Calculated properties

compound	symmetry	case	measured	functional	remark	result
hydrogen-passivated Si0.5Ge0.5(100)-2×1 surface (one H on each dimer atom)	-	C atom (in C5H9O2; bonded to 3 H and C; one of 2 alike) of reacted acetylacetone (enol) (turned into C5H9O2 (with H from the slab, on Si)), coverage 0.82 per nm²	-	r2SCAN on r2SCAN+rVV10 geometries	one random arrangement of the alloy; other products may be lower	Bader charge of C (ground state) 0.03 e; Bader charge of C (with the core hole, counting its charge) -1.09 e; adsorbate's gain of Bader electrons with the core hole (which overstates the charge transfer) 0.12
the gas-phase reaction Si(CH3)3(NHSi(CH3)3) + B(OH)(OSiH3)2 → Si(CH3)3(OB(OSiH3)2) + Si(CH3)3(NH2)	-	second reactant: a molecular model of boron's hydroxyl; surface modeled: silica	-	transition-state theory with Eckart tunneling on r2SCAN-D4//ωB97X-D3(BJ)	not checked against measurements	log10 of the rate constant in cm³ molecule⁻¹ s⁻¹ (100 °C, high-pressure limit) -27.0; log10 of the rate constant in cm³ molecule⁻¹ s⁻¹ (200 °C, high-pressure limit) -24.9; log10 of the rate constant in cm³ molecule⁻¹ s⁻¹ (300 °C, high-pressure limit) -23.5; log10 of the rate constant in cm³ molecule⁻¹ s⁻¹ (400 °C, high-pressure limit) -22.5
Ir(111), with a quarter layer of O in fcc hollows (2×2)	-	C atom (in CH3; bonded to 3 H, and to O of the surface) of reacted SiMe3(NMe2) (split into C4H12NSi (on Ir and O) and CH3 (on O)), coverage 0.98 per nm²	-	r2SCAN ΔSCF on r2SCAN+rVV10 geometries	its lab check passed, but had no case like this; other products may be lower	core-level C 1s binding energy (from the Fermi level, calibrated to one measured line) 286.17 eV
one Fe atom on free-standing monolayer 1H-WSe2 with one W vacancy	-	-	-	RPBE on r2SCAN+rVV10 geometries	the same calculation in r2SCAN+rVV10 missed its lab check	binding energy (at its deepest site, against the free atom, positive if bound) 6.79 eV; energy relative to an adatom on the pristine sheet (at its deepest site) -5.96 eV
C	Fd-3m	N on C's site next to interstitial H, charge +1, spin 1/2, about C3v symmetry, nucleus: C with 4 C at 1.52 to 1.54 Å, 3.66 Å from the atom with the most spin, mean of 3 alike	-	r2SCAN on HSE06 geometries	-	net spin on the atom (in its Voronoi cell) 0.012 electrons
amorphous In-Ga-Zn-O (In:Ga:Zn = 2:1:3)	-	In atom (with a share of the trapped electrons; neighbours O at 2.08, 2.21, 2.26, 2.28 and 2.37 Å; nearest metal Ga at 2.80 Å; 1.86 Å from the defect) at an O vacancy (charge 0; the missing O was bonded to 1 In, 1 Ga and 2 Zn; nearest metals Ga at 1.7 Å, In at 1.9 Å, Zn at 2.0 Å, Zn at 2.6 Å and Ga at 2.8 Å)	-	r²SCAN	a learned potential made the glass; it may ionize in a larger cell	gain of s electrons in the atom's sphere (relative to the same atom without the defect) 0.07
Ga dangling bond (backed by three N) with added H near the interface of SiO2 on GaN(1-100)	-	0.6 Å into the GaN from interface 1	-	HSE06	one site in one model; a lower structure may be missing; the passivant doesn't stay bonded at the defect; the defect moves or rebonds away from this site; this method missed its lab check	transition level above valence band of GaN (+2/0) 1.82 eV
gas-phase dissociative ionization e⁻ + Se(vinyl) → Se⁺ + C2H3 + 2 e⁻	-	-	-	ωB97M-V//ωB97X-D3(BJ)	not checked against measurements	thermochemical threshold energy at 0 K 12.91 eV
hexagonal hafnium metal (Hf)	#194	-	Hf (hexagonal, P63/mmc): cohesive energy 6.44 eV per atom	r2SCAN+rVV10	-	cohesive energy 6.69 eV/atom
hydroxyl-covered monoclinic HfO2(-111) with OH densities of 2.3 nm⁻² (terminal) and 2.3 nm⁻² (bridging)	-	Cl atom (bonded to Mo, and to Hf of the surface; Cl-Mo 2.77 Å, Cl-surface Hf 2.56 Å) of intact adsorbed MoOCl4, coverage 0.76 per nm²	-	HSE06 ΔSCF on r2SCAN+rVV10 geometries	its lab check passed, but had no case like this; partly dissociated, with a bond stretched by over 18%; a bond of the surface opens	core-level Cl 2p3/2 binding energy (from the vacuum level of the adsorbate-free surface, calibrated to one measured line) 203.44 eV
Sn-doped 4H-SiC (P6₃mc, 3.0×10²¹ cm⁻³, 6.25% of C sites substituted)	-	periodic array of neutral dopants, site beside 4 Si (hexagonal), at the undoped r2SCAN lattice, site symmetry 3m, no spin-orbit coupling	-	LAK on r2SCAN geometries	not checked against measurements; another form is close in energy, and other methods may prefer it; the doped cell is a semimetal	calculated mean energy of the second-lowest Sn p level in the gap (above the valence band edge) 2.59 eV; calculated bottom of the second-lowest Sn p level in the gap (above the valence band edge) 2.49 eV; calculated top of the second-lowest Sn p level in the gap (above the valence band edge) 2.76 eV; filling of the second-lowest Sn p level in the gap 17 %; share on Sn of the second-lowest Sn p level in the gap 37 %
tetragonal tungsten silicide (WSi2)	#139	isolated 0.68 nm thick (110) slab, 3 atomic layers, with 5.6 H atoms/nm² adsorbed in an ordered layer on the top face	-	PBEsol on rescaled r2SCAN geometries	not checked against measurements	adsorption energy per H atom (against ½ H2, negative if bound, without zero-point energy) -0.41 eV
MoN(a) → Mo(a) + N(a) dissociation step on the Mo(110) facet	-	-	-	rev-vdW-DF2	this method missed its lab check	activation barrier from the adsorbed reactant 0.52 eV
Si dangling bond (backed by three O) with added S near the interface of SiO2 on Si(001)	-	3.1 Å into the amorphous SiO2 from interface 1	-	HISS	one site in one model; the site was built around H, so may be tight; a lower structure may be missing; not checked against measurements	binding energy (positive if bound) relative to a free S atom (charge 0 before and after) 3.91 eV; binding energy (positive if bound) relative to a free S atom (charge -1 before and after) 5.41 eV; binding energy (positive if bound) relative to a free S atom (Fermi level at the VBM of Si) 3.48 eV; binding energy (positive if bound) relative to a free S atom (Fermi level at mid-gap of Si) 4.22 eV; binding energy (positive if bound) relative to a free S atom (Fermi level at the CBM of Si) 4.92 eV
amorphous In-Ga-Zn oxide (In:Ga:Zn = 2:1:2)	-	O atom (bonded to 2 In, 1 Ga and 1 Zn at 1.90 to 2.40 Å), defect-free, quenched sample 3	-	HSE06 on r2SCAN geometries	such values missed their lab check; a learned potential made the glass	quadrupole coupling C_Q of ¹⁷O 1.05 MHz
H-covered Si(001)-2×1, strained by −1.5% in its plane	-	reaction SiCl2(g) + H* → SiHCl2* (insertion in a surface bond) at a surface Si atom, 2.29 nm² cell	-	transition-state theory on rev-vdW-DF2//r2SCAN+rVV10	not checked against measurements	log10 of the rate of crossing the barrier in s⁻¹ (from the gas at 1 Torr, per free site, 400 °C) 0.1; log10 of the rate of crossing the barrier in s⁻¹ (from the gas at 1 Torr, per free site, 600 °C) 0.5; log10 of the rate of crossing the barrier in s⁻¹ (from the gas at 1 Torr, per free site, 800 °C) 0.8; log10 of the rate of crossing the barrier in s⁻¹ (from the gas at 1 Torr, per free site, 1000 °C) 1.0; log10 of the rate constant of crossing the barrier in s⁻¹ (from the adsorbed state, 400 °C) 7.9; log10 of the rate constant of crossing the barrier in s⁻¹ (from the adsorbed state, 600 °C) 8.9